Simulation summary

PBEsol predicts that Zn2PBr (I-42d) has a lowest optical phonon at the zone centre (negative if imaginary) of 47.29 cm⁻¹, a mean electronic relative permittivity of 6.715 and a long-wavelength refractive index (mean over directions) of 2.591.
r²SCAN predicts that Sr4Te3 (R-3m) (+1% uniaxial strain along [11-20]) has an energy relative to the unstrained cell of 0.477 meV/atom and a uniaxial stress, positive in tension of 0.372 GPa.
PET-OMat-S (machine-learned potential) gives ScAlO3 (P2_1/m) a lowest optical phonon at the zone centre (negative if imaginary) of 164.7 cm⁻¹, a mean lattice thermal conductivity at 300 K of 5.704 W/(m K) and a mean lattice thermal conductivity at 300 K with a single isotope of each element of 5.705 W/(m K).
r²SCAN predicts that NbOsRh2 (C2/m) has a lattice constant a of 5.458 Å, a lattice constant b of 5.458 Å, a lattice constant c of 3.917 Å, a density of 13.92 g/cm³, a mean distance to the nearest neighbour of 2.729 Å and a mean distance from Nb to its 12 nearest neighbours of 2.743 Å.
r²SCAN predicts that Mo2BaO4 (I4_1/amd) (on the lattice of CaMo2O4) has a lowest optical phonon at the zone centre (negative if imaginary) of -253.4 cm⁻¹.
PBEsol gives Ba4SbBr5 (Immm) a bulk modulus of 23 GPa.
r²SCAN predicts that NaAgPbSnCl6 (R3) has a mean electron mass of 1.12 m_e.
PBEsol predicts that PtMgLiSb (F-43m) has a lowest optical phonon at the zone centre (negative if imaginary) of 88.69 cm⁻¹.
PBEsol predicts that ZnCdMgO3 (P-3m1) (-3% uniaxial strain along [0001], other dimensions held) (remark: without LO-TO splitting) has a top optical phonon of 604 cm-1.
PBEsol predicts that LaTaO4 (P2/c) has an elastic Debye temperature of 397.1 K.
r2SCAN+D3(BJ)-ATM+SOC predicts that ZrMoSi (P-62m) has a density of states within about 0.2 eV of the Fermi level of 1.023 states/eV per atom.
PBEsol predicts that GaAlBaSe4 (Ama2) has a volume of 28.0 Å³/atom.
r²SCAN predicts that ordered Mg0.25Cd0.75As2 (C222) has a bulk modulus of 45 GPa.
PBEsol predicts that TiHf3B4 (Pmm2) has a bulk modulus of 202 GPa.
PBEsol gives PdNi2Ir3Sc6 (Cmmm) a bulk modulus of 148 GPa.
PBEsol predicts that Ga2ZrHf3C2 (P3m1) has an energy of formation of -0.81 eV/atom.
PET-OMat-S (machine-learned potential) gives Zr3HfTi2Ge2Si (Amm2) an energy of formation of -0.75 eV/atom.
v2-sregTM predicts that Ca3SrTe2S2 (Cmmm) has a hole mass (harmonic mean over directions) of 0.416 m_e.
r²SCAN predicts that Rb2TiBr4I2 (C2/m) (remark: doubtful) has a hole mass (harmonic mean over directions) of 1.366 m_e.
r²SCAN gives GaAlInSc2N5 (Cm) a mean distance from Al to its 6 nearest neighbours of 2.118 Å and a mean distance from Ga to its 6 nearest neighbours of 2.177 Å.
PBEsol predicts that orthorhombic Cu2GeSe3 (-0.5% biaxial strain in the (001) plane) (remark: without LO-TO splitting) has a top optical phonon of 265 cm-1.
PBEsol predicts that Cu2LaMg (P6_3/mmc) has a volume of 20.0 Å³/atom.
HSE06 predicts that SrAgZnGa (R3m) has a volume of 24.5 Å³/atom.
SevenNet-l3i5 (machine-learned potential) predicts that Sn2Cd2AsSb3 (C2) (+1.5% uniaxial strain along [100]) has a volume of 34.7 Å³/atom.
r²SCAN predicts that Sc2S3 (R-3) (at 2 GPa) (remark: without LO-TO splitting) has a top optical phonon of 365 cm-1.
r²SCAN gives W2NbCN2 (Imm2) a phonon-limited resistivity at 300 K of 26.9 μΩ cm.
PET-OMAD-S (machine-learned potential) gives Cu2Hg2CdTe5 (R3m) a volume of 30.1 Å³/atom.
SCAN+rVV10 gives ordered Mg0.5Hg0.5Se (Pmn2_1) a volume of 25.3 Å³/atom.
HSE06 predicts that wurtzite CdSe (-0.5% biaxial strain in the (11-20) plane) has a theoretical band gap of 1.58 eV. Experimentally, unstrained CdSe (hexagonal, P63mc) has a band gap of 1.7 eV.
r²SCAN predicts that AgO (I4_1/a) (remark: without LO-TO splitting) has a top optical phonon of 552 cm-1.
PBEsol predicts that LaYCu2S4 (P-3m1) (+1.5% biaxial strain in the (11-20) plane, other dimensions held) (remark: without LO-TO splitting) has a top optical phonon of 418 cm-1.
PBEsol gives AlSc2Zr (P4/mmm) a volume of 20.9 Å³/atom.